First-principles data

r2SCAN+U+rVV10 gives FeSr₂O₃Br [I4mm] a ΔE_f of -2.5 eV atom⁻¹.